Relaxed structures from a DFT study of Li on Cd's site in Mg3CdTe4 (P-43m)

They can include metastable forms and reference structures, such as a clean host or a free molecule. Learned potentials proposed many of the starting structures, and made any amorphous part.

A periodic cell (Cd5LiMg18Te24, charge -1), relaxed in r2SCAN+rVV10:
48
Lattice="6.4584 -6.4584 6.4584 6.4584 -6.4584 -6.4584 6.4584 12.9167 0" pbc="T T T"
Li 12.917 6.45 -6.446
Te 8.045 -4.863 -4.862
Te 11.325 4.861 -4.864
Te 11.284 -1.631 -4.832
Te 8.089 1.631 -4.827
Mg 9.643 -6.422 -3.256
Mg 6.492 -3.258 -3.258
Mg 12.884 3.263 -3.259
Mg 9.73 6.426 -3.259
Mg 12.912 -3.221 -3.221
Mg 9.69 0.001 -3.227
Mg 6.455 3.221 -3.221
Te 4.822 -4.815 -1.637
Te 11.282 -4.829 -1.63
Te 8.09 -1.629 -1.63
Te 14.57 -1.639 -1.642
Te 4.796 1.638 -1.642
Te 11.288 1.633 -1.629
Te 8.092 4.828 -1.637
Te 14.553 4.817 -1.633
Mg 9.723 -9.723 -0.046
Cd 6.458 -6.456 -0.004
Cd 12.914 -6.483 0.003
Mg 3.193 -3.194 -0.049
Mg 9.681 -3.236 0.004
Mg 16.178 -3.198 0.042
Cd 6.427 0.001 -0.003
Cd 12.946 0.002 0
Mg 3.189 3.197 0.044
Mg 9.693 3.239 0.003
Cd 6.461 6.481 -0.005
Te 11.273 -8.103 1.64
Te 8.089 -4.819 1.647
Te 4.802 -1.633 1.638
Te 11.287 -1.634 1.633
Te 8.083 1.638 1.631
Te 14.568 1.638 1.641
Te 11.278 4.828 1.645
Te 8.097 8.105 1.635
Mg 9.681 -0.002 3.232
Mg 9.645 -6.51 3.252
Mg 6.401 -3.257 3.253
Mg 12.959 3.258 3.252
Mg 9.721 6.513 3.255
Te 8.094 -1.65 4.815
Te 11.271 1.645 4.814
Te 4.878 -4.873 4.87
Te 14.494 4.869 4.865

A periodic cell (Cd5LiMg18Te24, charge +1), relaxed in r2SCAN+rVV10 with forces of up to 0.12 eV/Å left:
48
Lattice="6.4584 -6.4584 6.4584 6.4584 -6.4584 -6.4584 6.4584 12.9167 0" pbc="T T T"
Te 11.246 -1.668 -4.844
Te 8.121 1.662 -4.841
Te 7.461 -5.451 -4.571
Te 11.922 5.455 -4.565
Mg 9.689 0.001 -3.243
Mg 9.614 -6.593 -3.066
Mg 6.321 -3.304 -3.066
Mg 13.063 3.302 -3.065
Mg 9.764 6.596 -3.066
Te 11.246 -4.829 -1.654
Te 8.104 -1.669 -1.683
Te 14.482 -1.575 -1.739
Te 4.894 1.573 -1.735
Te 11.277 1.668 -1.684
Te 8.134 4.826 -1.657
Te 8.153 -8.148 -1.35
Te 4.771 -4.77 -1.35
Mg 15.853 -3.515 -0.43
Mg 3.507 3.5 -0.424
Cd 12.885 -6.438 0.013
Mg 9.672 -3.239 -0.01
Cd 6.484 -0.035 -0.015
Cd 12.892 0.028 -0.017
Mg 9.704 3.235 -0.01
Cd 6.487 6.427 0.01
Mg 9.806 -9.801 0.093
Cd 12.918 6.455 0.141
Mg 9.571 9.795 0.091
Te 11.282 -1.638 1.591
Te 4.775 -1.538 1.642
Te 14.598 1.535 1.643
Te 8.091 1.637 1.59
Te 11.367 -8.125 1.662
Te 8.12 -4.781 1.675
Te 11.256 4.777 1.675
Te 8.003 8.121 1.655
Mg 9.678 -6.521 3.173
Mg 6.373 -3.22 3.166
Mg 12.94 -3.178 3.186
Mg 9.686 -0.001 3.155
Mg 6.432 3.178 3.183
Mg 13.004 3.219 3.17
Mg 9.694 6.52 3.166
Te 8.126 -8.127 4.747
Te 8.017 -1.58 4.748
Te 11.356 1.575 4.75
Te 11.245 8.127 4.738
Li 12.895 6.444 5.903

A periodic cell (Cd5LiMg18Te24, charge +3), relaxed in r2SCAN+rVV10:
48
Lattice="6.4584 -6.4584 6.4584 6.4584 -6.4584 -6.4584 6.4584 12.9167 0" pbc="T T T"
Te 11.263 -1.656 -4.833
Te 8.113 1.655 -4.827
Te 7.432 -5.501 -4.683
Te 11.886 5.423 -4.657
Mg 9.686 -0.005 -3.242
Mg 9.598 -6.553 -3.106
Mg 6.375 -3.351 -3.109
Mg 12.997 3.317 -3.081
Mg 9.785 6.548 -3.086
Te 11.239 -4.844 -1.654
Te 8.094 -1.688 -1.691
Te 14.468 -1.566 -1.696
Te 4.909 1.556 -1.696
Te 11.273 1.661 -1.673
Te 8.14 4.842 -1.642
Te 8.102 -8.099 -1.377
Te 4.812 -4.809 -1.36
Mg 15.855 -3.5 -0.392
Mg 3.531 3.507 -0.41
Cd 12.885 -6.418 0.02
Mg 9.705 -3.209 -0.022
Cd 6.541 -0.033 0.002
Cd 12.848 0.022 0.011
Mg 9.688 3.21 -0.011
Cd 6.503 6.418 0.031
Mg 9.754 -9.747 0.09
Mg 9.606 9.757 0.07
Cd 6.473 -6.454 0.197
Te 11.281 -1.639 1.64
Te 4.769 -1.534 1.63
Te 8.101 1.638 1.629
Te 11.386 -8.149 1.659
Te 8.157 -4.769 1.684
Te 14.608 1.535 1.652
Te 11.247 4.774 1.687
Te 8.005 8.158 1.668
Mg 9.737 -6.51 3.173
Mg 6.421 -3.184 3.153
Mg 12.954 -3.189 3.213
Mg 9.695 0.008 3.199
Mg 6.423 3.184 3.202
Mg 12.998 3.198 3.182
Mg 9.644 6.48 3.171
Te 8.16 -8.13 4.741
Te 4.714 -4.703 4.691
Te 8.02 -1.579 4.78
Te 11.37 1.596 4.789
Li 12.81 6.417 5.759

A periodic cell (Cd5LiMg18Te24, atomic moments summing to 0.6 μB), relaxed in r2SCAN+rVV10:
48
Lattice="6.4584 -6.4584 6.4584 6.4584 -6.4584 -6.4584 6.4584 12.9167 0" pbc="T T T"
Te 8.065 -4.86 -4.809
Te 11.263 -1.653 -4.833
Te 8.113 1.65 -4.834
Te 11.314 4.867 -4.808
Mg 9.687 -6.454 -3.233
Mg 6.452 -3.245 -3.247
Mg 9.688 -0.001 -3.233
Mg 12.918 3.242 -3.247
Mg 9.683 6.452 -3.235
Te 14.575 -1.625 -1.659
Te 4.802 1.614 -1.657
Te 8.103 -8.103 -1.632
Te 11.299 -4.822 -1.631
Te 8.088 -1.636 -1.638
Te 11.29 1.63 -1.635
Te 8.077 4.812 -1.636
Te 11.266 8.102 -1.63
Mg 9.729 -9.715 -0.05
Cd 12.947 -6.466 -0.014
Mg 9.684 -3.236 -0.006
Mg 16.188 -3.184 -0.002
Cd 6.427 -0.017 -0.009
Cd 12.952 0.004 -0.009
Mg 3.197 3.187 -0.01
Mg 9.692 3.23 -0.006
Cd 6.435 6.455 -0.017
Cd 12.913 6.456 -0.024
Mg 9.642 9.716 -0.049
Te 11.291 -8.091 1.615
Te 8.089 -4.83 1.628
Te 4.805 -1.651 1.631
Te 11.294 -1.63 1.62
Te 8.081 1.625 1.619
Te 14.565 1.651 1.63
Te 11.28 4.826 1.63
Te 8.08 8.091 1.613
Mg 9.648 -6.515 3.22
Mg 6.415 -3.272 3.234
Mg 12.902 -3.244 3.22
Mg 9.687 -0.001 3.213
Mg 6.469 3.234 3.221
Mg 12.958 3.271 3.236
Mg 9.722 6.514 3.221
Te 8.095 -1.654 4.798
Te 11.283 1.648 4.802
Te 8.045 -8.04 4.863
Te 11.324 8.042 4.861
Li 6.458 -6.455 6.396

A periodic cell (Cd5LiMg18Te24, charge +2, atomic moments summing to 0.6 μB), relaxed in r2SCAN+rVV10 with forces of up to 0.10 eV/Å left:
48
Lattice="6.4584 -6.4584 6.4584 6.4584 -6.4584 -6.4584 6.4584 12.9167 0" pbc="T T T"
Te 11.245 -1.665 -4.845
Te 8.125 1.659 -4.838
Te 7.461 -5.454 -4.58
Te 11.921 5.452 -4.573
Mg 9.69 0 -3.244
Mg 9.618 -6.572 -3.064
Mg 6.344 -3.304 -3.065
Mg 13.039 3.294 -3.064
Mg 9.768 6.579 -3.064
Te 11.253 -4.832 -1.654
Te 8.101 -1.666 -1.68
Te 14.482 -1.577 -1.736
Te 4.889 1.571 -1.731
Te 11.279 1.662 -1.678
Te 8.128 4.834 -1.658
Te 8.146 -8.142 -1.341
Te 4.775 -4.768 -1.332
Mg 15.849 -3.52 -0.427
Mg 3.511 3.509 -0.425
Cd 12.897 -6.425 0.014
Mg 9.696 -3.219 -0.025
Cd 6.498 -0.026 -0.017
Cd 12.881 0.013 -0.019
Mg 9.684 3.214 -0.025
Cd 6.477 6.417 0.01
Mg 9.813 -9.798 0.107
Mg 9.564 9.796 0.105
Cd 12.919 6.452 0.156
Te 11.285 -1.639 1.6
Te 4.769 -1.532 1.641
Te 14.6 1.53 1.639
Te 8.088 1.64 1.597
Te 11.378 -8.129 1.663
Te 8.13 -4.772 1.663
Te 11.246 4.771 1.664
Te 7.995 8.126 1.656
Mg 9.685 -0.001 3.149
Mg 9.696 -6.523 3.17
Mg 6.385 -3.205 3.163
Mg 12.947 -3.184 3.183
Mg 6.425 3.183 3.179
Mg 13.001 3.201 3.167
Mg 9.674 6.507 3.164
Te 8.018 -1.577 4.747
Te 11.354 1.576 4.748
Te 14.579 4.792 4.741
Te 11.234 8.136 4.729
Li 12.895 6.45 5.907

A periodic cell (Cd11LiMg36Te48, charge -1), relaxed in r2SCAN+rVV10:
96
Lattice="6.4584 12.9167 6.4584 6.4584 6.4584 -12.9167 -6.4584 12.9167 -6.4584" pbc="T T T"
Mg 3.186 19.409 -16.185
Te 1.635 17.735 -14.558
Mg 3.223 16.147 -12.922
Cd -0.002 19.374 -12.937
Mg 3.229 22.604 -12.924
Li 6.459 32.279 -12.913
Te 4.821 11.269 -11.282
Te 1.636 14.551 -11.278
Te -1.634 17.741 -11.288
Te 4.826 17.736 -11.281
Te 1.635 21.007 -11.283
Te 4.827 24.195 -11.286
Mg 6.495 9.646 -9.727
Mg 3.232 12.904 -9.694
Mg -0.011 16.137 -9.685
Mg 6.469 16.149 -9.68
Mg 3.231 19.373 -9.686
Mg 0.003 22.605 -9.687
Mg 6.467 22.604 -9.686
Mg 3.235 25.835 -9.689
Mg 6.422 29.095 -9.726
Te 4.818 8.092 -8.105
Te 1.628 11.282 -8.091
Te 8.085 11.277 -8.097
Te -1.649 14.551 -8.098
Te 4.818 14.553 -8.096
Te 1.631 17.739 -8.094
Te 8.101 17.737 -8.089
Te 4.824 21.01 -8.091
Te 1.636 24.202 -8.091
Te 8.098 24.192 -8.085
Te 4.829 27.469 -8.098
Mg 3.23 9.679 -6.467
Cd -0.022 12.916 -6.461
Cd 6.466 12.92 -6.459
Mg 3.229 16.148 -6.454
Cd 6.479 19.38 -6.455
Mg 9.728 22.559 -6.497
Cd 6.456 25.83 -6.463
Mg -3.271 16.103 -6.42
Mg 9.729 16.182 -6.418
Cd -0.002 19.378 -6.449
Mg 3.23 22.605 -6.449
Te -4.875 14.5 -4.873
Te 11.33 17.784 -4.867
Te 1.636 8.093 -4.821
Te -1.647 11.28 -4.825
Te 4.822 11.281 -4.827
Te 1.633 14.549 -4.824
Te 8.098 14.553 -4.825
Te -1.64 17.734 -4.831
Te 4.826 17.745 -4.823
Te 1.632 21.011 -4.819
Te 8.104 21.012 -4.817
Te 4.823 24.203 -4.821
Mg 9.724 19.331 -3.268
Mg 3.221 6.445 -3.226
Mg -0.011 9.69 -3.237
Mg 3.228 12.914 -3.227
Mg -0.008 16.145 -3.229
Mg 6.466 16.148 -3.228
Mg -3.225 19.369 -3.224
Mg 3.227 19.377 -3.223
Mg 0.037 22.641 -3.189
Mg 6.455 22.596 -3.235
Mg 3.189 25.791 -3.195
Te 1.634 4.81 -1.636
Te -1.637 8.089 -1.637
Te 4.82 8.093 -1.64
Te 1.633 11.276 -1.634
Te -1.641 14.546 -1.641
Te 4.825 14.551 -1.636
Te 1.63 17.736 -1.631
Te 8.095 17.745 -1.635
Te -1.641 21.017 -1.64
Te 4.817 21.013 -1.631
Te 1.588 24.245 -1.59
Cd -0.002 6.441 -0.002
Mg 3.234 9.69 0.009
Cd 0.001 12.927 0.001
Cd 6.461 12.921 0.019
Mg 3.231 16.145 0.009
Mg 9.683 16.139 -0.004
Cd 0 19.396 0
Cd 6.452 19.374 -0.004
Mg 3.187 22.64 -0.039
Te 1.634 8.087 1.635
Te 4.825 11.28 1.641
Te 1.642 14.544 1.643
Te 8.099 14.555 1.642
Te 4.832 17.734 1.638
Te 1.64 21.015 1.64
Mg 3.224 19.366 3.224
Mg 3.272 12.949 3.272
Mg 6.42 16.101 3.268
Te 4.875 14.498 4.874

A periodic cell (Cd11LiMg36Te48, charge +1), relaxed in r2SCAN+rVV10:
96
Lattice="6.4584 12.9167 6.4584 6.4584 6.4584 -12.9167 -6.4584 12.9167 -6.4584" pbc="T T T"
Te 0.995 20.383 -17.495
Mg 0.178 16.209 -15.998
Mg 3.15 19.217 -15.999
Te 4.742 21.003 -14.582
Te 4.818 14.527 -14.486
Te 1.688 17.69 -14.246
Mg 3.228 9.703 -12.933
Cd 0.004 12.949 -12.947
Mg -3.219 16.16 -12.884
Cd 6.414 19.39 -12.937
Mg 3.223 22.595 -12.873
Cd 6.439 12.929 -12.81
Cd 6.492 25.828 -12.838
Mg 3.305 16.051 -12.738
Cd -0.002 19.382 -12.736
Te 4.832 24.19 -11.26
Te 8.112 27.507 -11.25
Te 4.824 11.239 -11.223
Te 1.642 14.465 -11.202
Te 8.105 14.571 -11.23
Te -1.662 17.711 -11.18
Te 4.859 17.764 -11.218
Te 1.665 21.035 -11.181
Mg 0.003 9.711 -9.683
Mg 9.673 12.894 -9.682
Mg 0.017 16.089 -9.665
Mg 6.482 22.595 -9.671
Mg 3.281 25.831 -9.654
Mg 3.247 12.863 -9.601
Mg 6.478 16.181 -9.638
Mg 3.242 19.359 -9.619
Mg 0 22.616 -9.614
Mg 3.296 6.641 -9.529
Mg 6.312 9.629 -9.521
Te 8.089 11.24 -8.092
Te -1.634 14.445 -8.104
Te 4.853 14.553 -8.061
Te 1.618 17.706 -8.068
Te 8.106 17.841 -8.078
Te 4.855 21.006 -8.067
Te 11.233 21.051 -8.123
Te 1.651 24.233 -8.068
Te 8.097 24.222 -8.098
Te 4.846 27.547 -8.116
Te 1.603 11.282 -8.019
Te 4.771 8.166 -7.782
Mg 9.436 15.865 -6.794
Mg -2.964 16.415 -6.819
Cd 0.035 6.472 -6.497
Cd -0.007 19.37 -6.462
Mg 3.239 22.603 -6.464
Cd -0.005 12.906 -6.36
Cd 6.47 12.9 -6.434
Mg 3.241 16.14 -6.436
Cd 6.458 19.419 -6.367
Mg 3.147 9.79 -6.268
Te 1.638 20.985 -4.855
Te 4.855 24.205 -4.865
Te 1.565 8.098 -4.757
Te -1.687 11.275 -4.775
Te 1.647 14.558 -4.789
Te 8.134 14.566 -4.79
Te -1.659 17.7 -4.806
Te 4.823 17.743 -4.801
Te 8.139 21.037 -4.775
Te 4.851 11.342 -4.729
Te 11.915 18.383 -4.551
Mg 0.056 22.633 -3.274
Mg 3.189 25.751 -3.273
Mg -3.207 6.462 -3.223
Mg 3.175 6.471 -3.205
Mg -0.053 9.696 -3.165
Mg 3.235 12.958 -3.155
Mg -0.003 16.113 -3.2
Mg 6.475 16.189 -3.211
Mg 3.216 19.38 -3.22
Te 8.17 17.764 -1.662
Te -1.554 20.965 -1.671
Te 4.838 21.006 -1.656
Te 1.66 24.152 -1.659
Te 1.523 4.837 -1.635
Te 4.789 8.08 -1.611
Te 1.616 11.295 -1.619
Te 4.852 14.598 -1.61
Te 1.604 17.756 -1.634
Mg 3.214 9.703 0.014
Cd 6.459 12.936 0.021
Mg 3.221 16.178 -0.004
Mg 3.244 22.597 -0.028
Te 4.82 11.287 1.63
Te 1.602 14.569 1.585
Te 8.101 14.565 1.646
Te 4.832 17.786 1.591
Mg 3.252 12.992 3.176
Mg 6.377 16.119 3.186
Li 6.434 12.902 5.927

A periodic cell (Cd5LiMg18Te24, charge +1), relaxed in HSE06 with forces of up to 0.30 eV/Å left:
48
Lattice="6.4584 -6.4584 6.4584 6.4584 -6.4584 -6.4584 6.4584 12.9167 0" pbc="T T T"
Te 11.239 -1.667 -4.854
Te 8.129 1.662 -4.851
Te 7.43 -5.484 -4.562
Te 11.952 5.487 -4.558
Mg 9.689 0.001 -3.242
Mg 9.614 -6.599 -3.069
Mg 6.318 -3.305 -3.069
Mg 13.064 3.302 -3.069
Mg 9.763 6.601 -3.069
Te 11.245 -4.835 -1.659
Te 8.099 -1.67 -1.684
Te 14.484 -1.583 -1.733
Te 4.892 1.58 -1.729
Te 11.281 1.669 -1.684
Te 8.134 4.831 -1.662
Te 8.15 -8.147 -1.352
Te 4.773 -4.772 -1.352
Mg 15.855 -3.516 -0.429
Mg 3.508 3.503 -0.425
Cd 12.884 -6.44 0.014
Mg 9.673 -3.239 -0.01
Cd 6.483 -0.034 -0.016
Cd 12.894 0.028 -0.016
Mg 9.704 3.236 -0.011
Cd 6.488 6.43 0.011
Mg 9.807 -9.802 0.088
Cd 12.918 6.455 0.14
Mg 9.57 9.797 0.086
Te 11.284 -1.636 1.591
Te 4.779 -1.542 1.642
Te 14.595 1.539 1.643
Te 8.09 1.635 1.591
Te 11.366 -8.128 1.661
Te 8.117 -4.784 1.673
Te 11.259 4.781 1.674
Te 8.005 8.123 1.654
Mg 9.677 -6.519 3.177
Mg 6.376 -3.223 3.172
Mg 12.945 -3.181 3.181
Mg 9.686 -0.001 3.152
Mg 6.426 3.181 3.179
Mg 12.999 3.221 3.175
Mg 9.694 6.518 3.171
Te 11.254 8.116 4.745
Te 8.117 -8.117 4.752
Te 8.022 -1.578 4.754
Te 11.35 1.574 4.755
Li 12.898 6.446 5.902

A periodic cell (Cd5LiMg18Te24, charge -1), relaxed in HSE06:
48
Lattice="6.4584 -6.4584 6.4584 6.4584 -6.4584 -6.4584 6.4584 12.9167 0" pbc="T T T"
Li 12.917 6.45 -6.446
Te 8.045 -4.863 -4.862
Te 11.325 4.861 -4.864
Te 11.284 -1.631 -4.832
Te 8.089 1.631 -4.827
Mg 9.643 -6.422 -3.256
Mg 6.492 -3.258 -3.258
Mg 12.884 3.263 -3.259
Mg 9.73 6.426 -3.259
Mg 12.912 -3.221 -3.221
Mg 9.69 0.001 -3.227
Mg 6.455 3.221 -3.221
Te 4.822 -4.815 -1.637
Te 11.282 -4.829 -1.63
Te 8.09 -1.629 -1.63
Te 14.57 -1.639 -1.642
Te 4.796 1.638 -1.642
Te 11.288 1.633 -1.629
Te 8.092 4.828 -1.637
Te 14.553 4.817 -1.633
Mg 9.723 -9.723 -0.046
Cd 6.458 -6.456 -0.004
Cd 12.914 -6.483 0.003
Mg 3.193 -3.194 -0.049
Mg 9.681 -3.236 0.004
Mg 16.178 -3.198 0.042
Cd 6.427 0.001 -0.003
Cd 12.946 0.002 0
Mg 3.189 3.197 0.044
Mg 9.693 3.239 0.003
Cd 6.461 6.481 -0.005
Te 11.273 -8.103 1.64
Te 8.089 -4.819 1.647
Te 4.802 -1.633 1.638
Te 11.287 -1.634 1.633
Te 8.083 1.638 1.631
Te 14.568 1.638 1.641
Te 11.278 4.828 1.645
Te 8.097 8.105 1.635
Mg 9.681 -0.002 3.232
Mg 9.645 -6.51 3.252
Mg 6.401 -3.257 3.253
Mg 12.959 3.258 3.252
Mg 9.721 6.513 3.255
Te 8.094 -1.65 4.815
Te 11.271 1.645 4.814
Te 4.878 -4.873 4.87
Te 14.494 4.869 4.865

A periodic cell (Cd5LiMg18Te24, net moment 1 μB), relaxed in HSE06:
48
Lattice="6.4584 -6.4584 6.4584 6.4584 -6.4584 -6.4584 6.4584 12.9167 0" pbc="T T T"
Te 8.084 -4.892 -4.891
Te 11.336 4.831 -4.883
Te 11.295 -1.621 -4.817
Te 8.077 1.624 -4.801
Mg 6.521 -3.277 -3.279
Mg 9.739 6.411 -3.275
Mg 9.659 -6.422 -3.233
Mg 12.906 -3.224 -3.207
Mg 9.704 0.01 -3.217
Mg 6.457 3.24 -3.222
Mg 12.88 3.261 -3.235
Te 4.85 -4.84 -1.659
Te 8.095 -8.096 -1.634
Te 11.271 -4.823 -1.613
Te 8.091 -1.634 -1.649
Te 14.545 -1.634 -1.611
Te 11.286 1.646 -1.609
Te 4.822 1.662 -1.614
Te 8.103 4.839 -1.649
Mg 16.172 3.195 -0.059
Cd 6.474 -6.473 0.001
Cd 12.908 -6.459 0.012
Mg 9.684 -3.207 0.003
Cd 6.46 -0.007 -0.014
Cd 12.911 0.001 0.017
Mg 9.666 3.233 0.002
Cd 6.467 6.459 -0.013
Mg 3.31 -3.306 0.081
Mg 16.137 -3.213 0.053
Li 19.215 0.143 0.135
Mg 3.208 3.23 0.052
Te 11.278 -8.124 1.633
Te 8.066 -4.79 1.632
Te 4.827 -1.61 1.65
Te 8.073 1.639 1.638
Te 14.569 1.64 1.642
Te 11.243 4.854 1.631
Te 8.069 8.096 1.649
Te 11.268 -1.621 1.656
Mg 9.75 -6.364 3.159
Mg 9.649 -0.002 3.244
Mg 12.799 3.165 3.164
Mg 6.413 -3.231 3.271
Mg 9.674 6.496 3.272
Te 14.725 4.638 4.641
Te 8.079 -1.642 4.847
Te 11.242 1.625 4.847
Te 11.323 8.041 4.839

A periodic cell (Cd5LiMg18Te24, charge +3), relaxed in HSE06 with forces of up to 0.28 eV/Å left:
48
Lattice="6.4584 -6.4584 6.4584 6.4584 -6.4584 -6.4584 6.4584 12.9167 0" pbc="T T T"
Te 11.254 -1.66 -4.838
Te 8.124 1.653 -4.839
Te 7.403 -5.535 -4.673
Te 11.907 5.45 -4.644
Mg 6.511 3.268 -3.252
Mg 9.689 -0.003 -3.244
Mg 9.609 -6.547 -3.111
Mg 6.378 -3.351 -3.11
Mg 12.986 3.312 -3.072
Mg 9.774 6.533 -3.082
Te 11.235 -4.848 -1.654
Te 8.093 -1.684 -1.7
Te 14.472 -1.572 -1.687
Te 4.907 1.562 -1.698
Te 11.272 1.655 -1.674
Te 8.139 4.839 -1.635
Te 8.098 -8.093 -1.387
Te 4.817 -4.812 -1.368
Mg 15.856 -3.497 -0.388
Mg 3.535 3.51 -0.407
Cd 12.883 -6.411 0.018
Mg 9.715 -3.203 -0.025
Cd 6.549 -0.03 0.002
Cd 12.843 0.024 0.014
Mg 9.681 3.2 -0.018
Cd 6.505 6.41 0.036
Mg 9.742 -9.741 0.094
Mg 9.608 9.748 0.069
Cd 6.476 -6.451 0.193
Te 11.287 -1.639 1.646
Te 4.764 -1.531 1.619
Te 8.096 1.639 1.632
Te 11.383 -8.147 1.652
Te 8.152 -4.774 1.683
Te 14.624 1.54 1.659
Te 11.243 4.776 1.684
Te 8.013 8.167 1.675
Mg 6.419 -3.181 3.148
Mg 9.747 -6.504 3.178
Mg 9.695 0.006 3.186
Mg 6.414 3.185 3.202
Mg 13.003 3.2 3.181
Mg 9.636 6.467 3.184
Te 8.154 -8.12 4.748
Te 4.719 -4.698 4.697
Te 8.024 -1.578 4.781
Te 11.368 1.601 4.788
Li 12.801 6.41 5.757

A periodic cell (Cd5LiMg18Te24, charge +3, net moment 2 μB), relaxed in HSE06:
48
Lattice="6.4584 -6.4584 6.4584 6.4584 -6.4584 -6.4584 6.4584 12.9167 0" pbc="T T T"
Te 6.54 -6.38 -5.74
Te 11.332 -1.563 -4.751
Te 8.181 1.713 -4.713
Te 11.209 4.771 -4.67
Mg 6.507 3.283 -3.162
Mg 9.787 0.097 -3.149
Mg 13.009 3.218 -3.075
Mg 9.651 6.567 -3.077
Mg 10.119 -6.732 -2.86
Mg 6.172 -2.826 -2.852
Te 8.11 -8.005 -1.558
Te 11.393 -4.715 -1.579
Te 8.222 -1.591 -1.597
Te 14.64 -1.533 -1.642
Te 4.911 1.589 -1.605
Te 4.888 -4.817 -1.538
Te 11.339 1.702 -1.519
Te 8.128 4.865 -1.544
Mg 3.649 3.627 -0.348
Mg 16.039 -3.314 -0.091
Mg 9.733 -9.65 0.013
Mg 3.253 -3.187 0.016
Cd 12.938 -0.022 0.043
Cd 6.466 6.512 0.021
Cd 13.024 -6.322 0.093
Mg 9.774 -3.179 0.075
Cd 6.624 0.059 0.059
Mg 9.752 3.322 0.098
Cd 6.528 -6.393 0.155
Te 11.32 -8.012 1.611
Te 4.906 -1.602 1.598
Te 14.679 1.594 1.582
Te 8.039 8.233 1.594
Te 8.177 -4.75 1.675
Te 11.335 -1.592 1.718
Te 8.173 1.704 1.677
Te 11.344 4.906 1.781
Mg 13.04 3.117 3.101
Mg 9.578 6.618 3.128
Mg 9.71 -6.399 3.229
Mg 6.531 -3.2 3.219
Mg 6.555 3.288 3.226
Mg 9.723 0.067 3.254
Te 8.112 -8.098 4.79
Te 4.842 -4.78 4.798
Te 11.356 1.726 4.822
Te 8.079 -1.548 4.854
Li 11.725 5.256 4.86

A periodic cell (Cd5LiMg18Te24, net moment 1 μB), relaxed in HSE06:
48
Lattice="6.4584 -6.4584 6.4584 6.4584 -6.4584 -6.4584 6.4584 12.9167 0" pbc="T T T"
Te 8.059 -4.867 -4.801
Te 11.254 -1.66 -4.836
Te 8.121 1.655 -4.837
Te 11.321 4.874 -4.802
Mg 9.693 -6.475 -3.226
Mg 6.432 -3.241 -3.236
Mg 9.688 0 -3.228
Mg 12.935 3.239 -3.238
Mg 9.68 6.47 -3.228
Te 14.566 -1.618 -1.661
Te 4.811 1.609 -1.66
Te 8.097 -8.095 -1.624
Te 11.291 -4.823 -1.638
Te 8.087 -1.642 -1.643
Te 11.293 1.635 -1.639
Te 8.084 4.814 -1.641
Te 11.272 8.093 -1.622
Mg 9.728 -9.715 -0.05
Cd 12.941 -6.464 -0.016
Mg 9.684 -3.238 -0.001
Mg 16.189 -3.181 -0.02
Cd 6.429 -0.017 -0.007
Cd 12.95 0.006 -0.007
Mg 3.192 3.181 -0.028
Mg 9.692 3.231 -0.002
Cd 6.44 6.456 -0.019
Cd 12.914 6.456 -0.01
Mg 9.643 9.715 -0.048
Te 11.291 -8.087 1.612
Te 8.089 -4.828 1.627
Te 4.811 -1.652 1.624
Te 11.292 -1.625 1.617
Te 8.082 1.621 1.616
Te 14.561 1.651 1.624
Te 11.28 4.826 1.629
Te 8.079 8.085 1.612
Mg 9.646 -6.511 3.222
Mg 6.414 -3.274 3.235
Mg 12.903 -3.239 3.219
Mg 9.688 0 3.216
Mg 6.47 3.23 3.222
Mg 12.956 3.272 3.235
Mg 9.725 6.511 3.224
Te 8.088 -1.649 4.799
Te 11.288 1.645 4.804
Te 8.046 -8.038 4.866
Te 11.325 8.04 4.864
Li 6.457 -6.457 6.377

A periodic cell (Cd5LiMg18Te24, charge +2, net moment 1 μB), relaxed in HSE06 with forces of up to 0.30 eV/Å left:
48
Lattice="6.4584 -6.4584 6.4584 6.4584 -6.4584 -6.4584 6.4584 12.9167 0" pbc="T T T"
Te 11.237 -1.665 -4.854
Te 8.133 1.661 -4.847
Te 7.431 -5.487 -4.568
Te 11.951 5.485 -4.562
Mg 9.689 0 -3.245
Mg 9.621 -6.57 -3.063
Mg 6.349 -3.305 -3.064
Mg 13.033 3.293 -3.061
Mg 9.767 6.577 -3.063
Te 11.256 -4.836 -1.656
Te 8.098 -1.665 -1.677
Te 14.482 -1.586 -1.732
Te 4.883 1.577 -1.731
Te 11.28 1.66 -1.675
Te 8.127 4.837 -1.66
Te 8.15 -8.145 -1.341
Te 4.768 -4.76 -1.327
Mg 15.852 -3.519 -0.426
Mg 3.51 3.509 -0.424
Cd 12.898 -6.429 0.016
Mg 9.706 -3.214 -0.029
Cd 6.494 -0.026 -0.017
Cd 12.886 0.014 -0.017
Mg 9.677 3.209 -0.028
Cd 6.477 6.421 0.011
Mg 9.817 -9.804 0.11
Mg 9.554 9.807 0.109
Cd 12.92 6.447 0.155
Te 11.29 -1.636 1.6
Te 4.767 -1.533 1.642
Te 14.604 1.529 1.638
Te 8.083 1.636 1.596
Te 11.382 -8.136 1.659
Te 8.131 -4.772 1.655
Te 11.246 4.773 1.658
Te 7.995 8.131 1.657
Mg 9.686 0 3.144
Mg 9.702 -6.53 3.17
Mg 6.389 -3.202 3.165
Mg 12.951 -3.187 3.179
Mg 6.421 3.185 3.174
Mg 13.004 3.196 3.167
Mg 9.669 6.501 3.168
Te 8.025 -1.577 4.75
Te 11.349 1.579 4.75
Te 14.564 4.806 4.739
Te 11.238 8.131 4.726
Li 12.895 6.454 5.905
